gaseous Ge(Me-amd)2, name: bis(N,N'-dimethylacetamidinato)germanium by binary-encounter-Bethe (BEB) theory on Hartree-Fock orbitals with an ωB97M-V threshold (remark: not checked against measurements) -> electron-impact ionization rate coefficient (Maxwellian electrons, kT = 2 eV) 1.6e-15 m³/s, electron-impact ionization rate coefficient (Maxwellian electrons, kT = 3 eV) 9.3e-15 m³/s, electron-impact ionization rate coefficient (Maxwellian electrons, kT = 5 eV) 4.9e-14 m³/s, electron-impact ionization rate coefficient (Maxwellian electrons, kT = 10 eV) 2.3e-13 m³/s
gaseous CH2NMe2, name: dimethylaminomethyl radical by binary-encounter-Bethe (BEB) theory on G0W0 levels//ωB97X-D3(BJ) (remark: not checked against measurements) -> electron-impact ionization rate coefficient (Maxwellian electrons, kT = 2 eV) 7.2e-16 m³/s, electron-impact ionization rate coefficient (Maxwellian electrons, kT = 3 eV) 3.6e-15 m³/s, electron-impact ionization rate coefficient (Maxwellian electrons, kT = 5 eV) 1.8e-14 m³/s, electron-impact ionization rate coefficient (Maxwellian electrons, kT = 10 eV) 8.2e-14 m³/s
gaseous TiCpMe, name: (cyclopentadienyl)(methyl)titanium by binary-encounter-Bethe (BEB) theory on G0W0 levels//ωB97X-D3(BJ) (remark: not checked against measurements) -> electron-impact ionization rate coefficient (Maxwellian electrons, kT = 2 eV) 1.3e-15 m³/s, electron-impact ionization rate coefficient (Maxwellian electrons, kT = 3 eV) 7.3e-15 m³/s, electron-impact ionization rate coefficient (Maxwellian electrons, kT = 5 eV) 3.6e-14 m³/s, electron-impact ionization rate coefficient (Maxwellian electrons, kT = 10 eV) 1.6e-13 m³/s
gaseous MnOF2, name: difluorooxomanganese by binary-encounter-Bethe (BEB) theory on Hartree-Fock orbitals with an ωB97M-V threshold (remark: not checked against measurements; its ionization threshold is unsure) -> electron-impact ionization rate coefficient (Maxwellian electrons, kT = 2 eV) 1.7e-17 m³/s
gaseous ZnMeBr, name: bromo(methyl)zinc by binary-encounter-Bethe (BEB) theory on G0W0 levels//ωB97X-D3(BJ) (remark: not checked against measurements) -> electron-impact ionization rate coefficient (Maxwellian electrons, kT = 2 eV) 3e-16 m³/s, electron-impact ionization rate coefficient (Maxwellian electrons, kT = 3 eV) 2.5e-15 m³/s, electron-impact ionization rate coefficient (Maxwellian electrons, kT = 5 eV) 1.6e-14 m³/s, electron-impact ionization rate coefficient (Maxwellian electrons, kT = 10 eV) 7.8e-14 m³/s
gaseous MnBr(CO)3, name: bromotricarbonylmanganese by binary-encounter-Bethe (BEB) theory on G0W0 levels//ωB97X-D3(BJ) (remark: not checked against measurements) -> electron-impact ionization rate coefficient (Maxwellian electrons, kT = 2 eV) 4e-16 m³/s, electron-impact ionization rate coefficient (Maxwellian electrons, kT = 3 eV) 3e-15 m³/s, electron-impact ionization rate coefficient (Maxwellian electrons, kT = 5 eV) 1.9e-14 m³/s, electron-impact ionization rate coefficient (Maxwellian electrons, kT = 10 eV) 9.8e-14 m³/s
gaseous TiCpH2, name: (cyclopentadienyl)dihydridotitanium by binary-encounter-Bethe (BEB) theory on Hartree-Fock orbitals with an ωB97M-V threshold (remark: not checked against measurements) -> electron-impact ionization rate coefficient (Maxwellian electrons, kT = 2 eV) 6.1e-16 m³/s, electron-impact ionization rate coefficient (Maxwellian electrons, kT = 3 eV) 4.2e-15 m³/s, electron-impact ionization rate coefficient (Maxwellian electrons, kT = 5 eV) 2.4e-14 m³/s, electron-impact ionization rate coefficient (Maxwellian electrons, kT = 10 eV) 1.1e-13 m³/s
gaseous V(OMe)2, name: dimethoxovanadium by binary-encounter-Bethe (BEB) theory on G0W0 levels//ωB97X-D3(BJ) (remark: not checked against measurements) -> electron-impact ionization rate coefficient (Maxwellian electrons, kT = 2 eV) 5.9e-16 m³/s, electron-impact ionization rate coefficient (Maxwellian electrons, kT = 3 eV) 3.8e-15 m³/s, electron-impact ionization rate coefficient (Maxwellian electrons, kT = 5 eV) 2.1e-14 m³/s, electron-impact ionization rate coefficient (Maxwellian electrons, kT = 10 eV) 1e-13 m³/s
gaseous IrHF3, name: trifluorohydridoiridium by binary-encounter-Bethe (BEB) theory on G0W0 levels//ωB97X-D3(BJ) (remark: not checked against measurements) -> electron-impact ionization rate coefficient (Maxwellian electrons, kT = 2 eV) 8.8e-17 m³/s, electron-impact ionization rate coefficient (Maxwellian electrons, kT = 3 eV) 9.4e-16 m³/s, electron-impact ionization rate coefficient (Maxwellian electrons, kT = 5 eV) 7.8e-15 m³/s, electron-impact ionization rate coefficient (Maxwellian electrons, kT = 10 eV) 5e-14 m³/s
gaseous ZnCl(NC4H8), name: chloro(pyrrolidino)zinc by binary-encounter-Bethe (BEB) theory on G0W0 levels//ωB97X-D3(BJ) (remark: not checked against measurements) -> electron-impact ionization rate coefficient (Maxwellian electrons, kT = 2 eV) 5.4e-16 m³/s, electron-impact ionization rate coefficient (Maxwellian electrons, kT = 3 eV) 4.1e-15 m³/s, electron-impact ionization rate coefficient (Maxwellian electrons, kT = 5 eV) 2.6e-14 m³/s, electron-impact ionization rate coefficient (Maxwellian electrons, kT = 10 eV) 1.3e-13 m³/s
gaseous TiCp2, name: bis(cyclopentadienyl)titanium by binary-encounter-Bethe (BEB) theory on G0W0 levels//ωB97X-D3(BJ) (remark: not checked against measurements) -> electron-impact ionization rate coefficient (Maxwellian electrons, kT = 2 eV) 2e-15 m³/s, electron-impact ionization rate coefficient (Maxwellian electrons, kT = 3 eV) 1.1e-14 m³/s, electron-impact ionization rate coefficient (Maxwellian electrons, kT = 5 eV) 5.3e-14 m³/s, electron-impact ionization rate coefficient (Maxwellian electrons, kT = 10 eV) 2.3e-13 m³/s
gaseous BiPh2, name: diphenylbismuth by binary-encounter-Bethe (BEB) theory on G0W0 levels//ωB97X-D3(BJ) (remark: not checked against measurements) -> electron-impact ionization rate coefficient (Maxwellian electrons, kT = 2 eV) 2e-15 m³/s, electron-impact ionization rate coefficient (Maxwellian electrons, kT = 3 eV) 1.2e-14 m³/s, electron-impact ionization rate coefficient (Maxwellian electrons, kT = 5 eV) 6.2e-14 m³/s, electron-impact ionization rate coefficient (Maxwellian electrons, kT = 10 eV) 2.7e-13 m³/s